Simulation summary

Calculations on TaZrMn₄ (F-43m) (in the HfZrMn₄ lattice) with HSE06 (remark: doubtful) yield a lowest Γ-point phonon frequency excluding acoustic modes (imaginary reported as negative) of 91.17 cm-1.
With SevenNet-l3i5 (machine-learned potential), we obtain for In₂Mg (I4/mcm) a lowest Γ-point phonon frequency excluding acoustic modes (imaginary reported as negative) of 30.41 cm-1.
With r²SCAN+D3(BJ)-ATM, we obtain for Ag2GaBSSe3 (P1) a lowest Γ-point phonon frequency excluding acoustic modes (imaginary reported as negative) of 34.01 cm-1, an average high-frequency dielectric constant of 7.637 and a n_∞ (orientational average) of 2.764.
With r2SCAN, we obtain for K₃Na₆As₂P (Immm) (-1.5% isotropic strain within the (010) plane) a lowest Γ-point phonon frequency excluding acoustic modes (imaginary reported as negative) of 63.98 cm-1.
With HSE06, we obtain for Hf₂Ti₃Pt (R-3m) a lowest Γ-point phonon frequency excluding acoustic modes (imaginary reported as negative) of 48.30 cm-1.
With PBEsol, we obtain for CsCl-type RhIn (+0.8% isotropic strain within the (110) plane) a lowest Γ-point phonon frequency excluding acoustic modes (imaginary reported as negative) of 166.4 cm-1.
With PET-OMAD-S (machine-learned potential), we obtain for ZrAuGe₂ (P4/mmm) a lowest Γ-point phonon frequency excluding acoustic modes (imaginary reported as negative) of 69.83 cm-1.
Calculations on η-Ti₃N₂ (R-3m) (at 10 GPa) with HSE06 yield a lowest Γ-point phonon frequency excluding acoustic modes (imaginary reported as negative) of 174.5 cm-1.
With SOGGA, we obtain for TaWCr2 (Fm-3m) a lowest Γ-point phonon frequency excluding acoustic modes (imaginary reported as negative) of 180.5 cm-1.
Calculations on Mg3ZnO4 (P-6m2) (+2% uniaxial strain along [11-20]) with PBEsol yield a lowest Γ-point phonon frequency excluding acoustic modes (imaginary reported as negative) of 149.0 cm-1, a mean κ_lat (T = 300 K) of 27.73 W/(m·K), a lattice thermal conductivity perpendicular to the c axis at 300 K of 25.81 W/(m·K), a c-axis κ_lat at 300 K of 31.59 W/(m·K) and an average lattice thermal conductivity of the isotopically pure crystal at 300 K of 28.78 W/(m·K).
With PBEsol, we obtain for LaAg₂GeSi (I4mm) (+2.4% biaxial strain in (001), no Poisson relaxation) a lowest Γ-point phonon frequency excluding acoustic modes (imaginary reported as negative) of 67.67 cm-1.
With r2SCAN, we obtain for NbNiCuAl (F-43m) (in the ZrNiCuAl lattice) (remark: doubtful: differences from other cells or methods may come from unequal k-meshes, smearings or other settings) a lowest Γ-point phonon frequency excluding acoustic modes (imaginary reported as negative) of 112.7 cm-1.
With MACE-MPA-0 (machine-learned potential), we obtain for MgZn₅S₂Se₄ (Cm) a lowest Γ-point phonon frequency excluding acoustic modes (imaginary reported as negative) of 48.95 cm-1.
With MACE-MPA-0+D3(BJ) (machine-learned potential), we obtain for CdI2-type SiS2 (P-3m1) a lowest Γ-point phonon frequency excluding acoustic modes (imaginary reported as negative) of 230.2 cm-1.
With PBEsol, we obtain for CoAl₇ (Fm-3m) (in the CoPd₇ lattice) a lowest Γ-point phonon frequency excluding acoustic modes (imaginary reported as negative) of 101.3 cm-1.
Calculations on rhombohedral BiFeO3 (R3c) (+1% biaxial strain in the (10-10) plane) with HSE06 yield a lowest Γ-point phonon frequency excluding acoustic modes (imaginary reported as negative) of 69.65 cm-1.
Calculations on Cu₂MoBr₆ (R-3) with r²SCAN+rVV10 yield a lowest Γ-point phonon frequency excluding acoustic modes (imaginary reported as negative) of 45.90 cm-1.
With SevenNet-0 (machine-learned potential), we obtain for ordered Ge₀.₂₅Sn₀.₆₂₅Si₀.₁₂₅ (Cmm2) (-1.5% isotropic strain within the (001) plane) a lowest Γ-point phonon frequency excluding acoustic modes (imaginary reported as negative) of 31.20 cm-1.
With rVV10, we obtain for InGaTe₃ (P2₁/m) a lowest Γ-point phonon frequency excluding acoustic modes (imaginary reported as negative) of 24.27 cm-1.
Calculations on ordered LiBa₀.₅Sr₀.₅Sb (P-3m1) (in the Li₂BaCaSb₂ lattice) with r2SCAN yield a lowest Γ-point phonon frequency excluding acoustic modes (imaginary reported as negative) of 76.61 cm-1.
Calculations on CaTiO₃ (calcium titanium trioxide) (R3c) with r2SCAN yield a lowest Γ-point phonon frequency excluding acoustic modes (imaginary reported as negative) of 106.5 cm-1, an average high-frequency dielectric constant of 5.226, a n_∞ (orientational average) of 2.286 and a double refraction (n_e − n_o) of -0.088. Measurements on CaTiO3 (Pnma) find an electronic permittivity of 6 (300 K). Measurements on CaTiO3 (perovskite, Pnma) find a refractive index of 2.38 (at 589 nm, single value). Measurements on CaTiO3 (perovskite, orthorhombic, Pnma) find a size of the birefringence of 0.002 (single crystal, at 589 nm).
Calculations on HfRuNiAl (F-43m) with r2SCAN yield a lowest Γ-point phonon frequency excluding acoustic modes (imaginary reported as negative) of 185.7 cm-1.
With HSE06, we obtain for LaScNi₂Sn₂ (P-3m1) (applied [11-20]–[0001] shear of +0.75%) a lowest Γ-point phonon frequency excluding acoustic modes (imaginary reported as negative) of 91.61 cm-1.
With HSE06, we obtain for RbKAuAs (Ama2) a lowest Γ-point phonon frequency excluding acoustic modes (imaginary reported as negative) of 43.05 cm-1.